monoclinic Hf2CN (C2/m) by rMS-RPBEl → DOS within ~0.2 eV of E_F 0.213 states/eV per atom
trigonal In2Al4N3Sb3 (P3m1) by HSE → DOS within ~0.4 eV of E_F 0.273 states/eV per atom